Q: What does PBE give for a freestanding sheet of InTe (uniaxial strain of +0.5% in the sheet plane, transverse to the shortest primitive vector)?
A: The electron affinity (EA) is 4.10 eV.

Task: estimate the HSE06@PBE result for rhombohedral Sn2ZnCdO6 (R3) (-2.25% (10-10) biaxial strain).
Answer: calculated minimum direct band gap 3.042 eV

Q: What does LDA give for CaMg2Pb (P4/mmm)?
A: The calculated E_g is 0.00 eV.

Q: What does PBEsol give for cubic Zn2RhLi (Fm-3m)?
A: The volume per atom is 13.1 Å³/atom.

Q: What does PET-OMat-S (machine-learned potential) give for rhombohedral Ag5Ge2 (R-3m) (-0.5% (10-10) biaxial strain)?
A: The volume per atom is 18.9 Å³/atom.

Task: estimate the GFN1-xTB (tight binding) result for SnSi4 (Cm) (+1.2% biaxial strain in the (001) plane).
Answer: E_strain 3.040 meV atom⁻¹ and mean biaxial stress (tension positive) 1.691 GPa

Q: What does PBEsol give for trigonal Ir2RhMo (P3m1)?
A: The N(E) within ~0.2 eV of E_F is 0.903 states/eV per atom, the ⟨v_F⟩ is 4.454 10⁵ m/s, the unscreened plasma energy averaged over polarisation directions is 6.466 eV, the ab-plane unscreened plasma frequency is 7.150 eV, the bare c-axis plasma frequency ω_p,c is 4.814 eV and the direction-averaged ρλ is 6.605 10⁻¹⁶ Ω m².

Q: What does vdW-DF2 give for tetragonal La2CaS4 (I-42d) (+2% (001) biaxial strain)?
A: The hole conductivity effective mass (directional harmonic mean) is 0.847 m₀.

Q: What does r2SCAN give for trigonal AlBNP (P3m1)?
A: The N(E) within ~0.2 eV of E_F is 0.197 states/eV per atom.

Q: What does PBE give for trigonal Ti2ZrN3 (P-3m1) (-1.5% [0001] uniaxial strain)?
A: The calculated E_g is 0.00 eV.

Task: estimate the r2SCAN result for tetragonal NiHfSi2 (P4/mmm).
Answer: N(E) within ~0.2 eV of E_F 0.418 states/eV per atom and ⟨v_F⟩ 5.371 10⁵ m/s

Task: estimate the PBE result for hexagonal La2O3 (P-3m1) (-3% (11-20) biaxial strain).
Answer: calculated minimum direct band gap 3.963 eV
Experiment gives La2O3 (C-form, Ia-3) an optical gap of 5.6 eV (film, onset of strong absorption, UV absorption edge).

Task: estimate the PBEsol result for cubic S (Pm-3m).
Answer: N(E) within ~0.2 eV of E_F 0.441 states/eV per atom and ⟨v_F⟩ 15.13 10⁵ m/s

Q: What does PBEsol give for a freestanding sheet of BiSnSbTe4?
A: The lowest optical phonon frequency at Γ (imaginary shown as negative) is 28.41 cm-1.

Q: What does r2SCAN give for rhombohedral ZrHfS4 (R-3m)?
A: The E_f is -1.50 eV/atom.

Task: estimate the MACE-MPA-0 (machine-learned potential) result for orthorhombic TiGeSi (F222) (-0.5% (001) biaxial strain).
Answer: E_strain 0.676 meV atom⁻¹ and mean biaxial stress (tension positive) -1.450 GPa

Q: What does PBEsol give for orthorhombic CuCsO2 (Cmcm) ((001) plane strained biaxially by +1.5%, remaining dimensions unchanged)?
A: The E_strain is 1.512 meV atom⁻¹ and the mean biaxial stress (tension positive) is 0.944 GPa.

Task: estimate the vdW-DF-cx result for ZB GaAs (-1% [111] uniaxial strain).
Answer: lowest optical phonon frequency at Γ (imaginary shown as negative) 263.2 cm-1

Q: What does SCAN give for cubic GeTiO3?
A: The calculated E_g is 2.29 eV.

Q: What does PBEsol give for NiH (P42/mmc) (remark: without LO-TO splitting)?
A: The highest phonon wavenumber at q = 0 (without LO–TO splitting) is 1587 cm-1.

Task: estimate the PBE result for dhcp Al (+3% (0001) biaxial strain) (remark: without LO-TO splitting).
Answer: highest phonon wavenumber at q = 0 (without LO–TO splitting) 329 cm-1

Task: estimate the r2SCAN+rVV10 result for trigonal Al3In5N8 (P3m1) (same cell size and shape as Ga5Al3N8).
Answer: hole conductivity effective mass (directional harmonic mean) 0.706 m₀

Q: What does PBE give for TaSTe (F-43m) (on the lattice of ReSTe) (remark: doubtful)?
A: The N(E) within ~0.4 eV of E_F is 0.640 states/eV per atom.

Q: What does LAK give for orthorhombic Sn3Ge3Pb4 (Imm2)?
A: The E_f is 0.13 eV/atom.

Task: estimate the PBEsol result for monoclinic SiGe (Cm) (-1.5% [100] uniaxial strain).
Answer: length of lattice vector a 10.77 angstrom, unit-cell parameter b 3.930 angstrom, lattice parameter c 12.99 angstrom, density 3.652 g/cm3, nearest-neighbor distance averaged over all atoms 2.372 angstrom and minimum distance from Ge to its nearest neighbors 2.353 angstrom

Q: What does LAK give for monoclinic CoIrGeSi (P21) (+1.5% (001) biaxial strain)?
A: The calculated E_g is 0.00 eV.

Task: estimate the LDA result for hexagonal B4N3Sb (P-6m2).
Answer: calculated E_g 0.00 eV

Task: estimate the MACE-MPA-0 (machine-learned potential) result for TiMoN2 (P-6m2).
Answer: c44 103.7 GPa, Voigt-Reuss-Hill Poisson ratio ν_VRH 0.287, isotropic aggregate V_P 7.791 km/s, shear sound speed (polycrystalline) 4.261 km/s and Θ_D (elastic) 661.7 K

Q: What does PET-OMat-S (machine-learned potential) give for monoclinic Al2In6N7P (Cm)?
A: The bulk modulus B_0 is 115 GPa.

Q: What does PBE give for Al2InGaO6 (R3) (-2% biaxial strain in the (0001) plane)?
A: The effective mass of electrons is 0.31 m₀.

Task: estimate the r2SCAN result for Mo2NbN3 (P-6) (+1.5% uniaxial strain along [0001]).
Answer: average transverse strain -0.424 %

Q: What does r2SCAN give for rhombohedral SnCdMgGeO6 (R3) (+1.5% (0001) biaxial strain)?
A: The hole conductivity effective mass (directional harmonic mean) is 2.040 m₀, the E_strain is 5.532 meV atom⁻¹ and the mean biaxial stress (tension positive) is 5.615 GPa.